Simulation summary

1. diffusion of the pair of substitutional Al and a vacancy on Ta sites along the (11-21) twin boundary in WC-type TaN: DFT (PBEsol) (remark: not checked against measurements) migration barrier (along [1-100]) 3.01 eV, migration barrier (along [11-2-6]) 3.01 eV